First-principles data

When Zr2N2O (I4/mmm) is calculated with DFT-PBEsol, the elastic constant C33 is 272.9 GPa, the elastic constant C44 is 17.67 GPa, the Hill-averaged Poisson ratio is 0.386, the isotropic aggregate VP is 6.967 km/s, the aggregate shear-wave velocity VS is 3.007 km/s and the Debye temperature ΘD from the average sound velocity is 389.4 K. When Gd2In (P63/mmc) is calculated with DFT-PBEsol, the total magnetic moment per atom is 5.00 μB/atom.